Computed values

IrNiCl₆ (P3̄1c) by r2SCAN+rVV10 => shear modulus 16 GPa, Young modulus 40 GPa
ilmenite-type BiNaO₃ by r2SCAN+rVV10 => electron density-of-states effective mass 0.39 m₀, valence-band DOS effective mass 24.82 m₀, smallest vertical gap to the next band up among states near the conduction band edge 2.37 eV, lightest principal electron mass 0.36 m₀, m*e along the heaviest axis 0.49 m₀, energy separation between the CBM and the opposite-spin conduction band edge 0.00 eV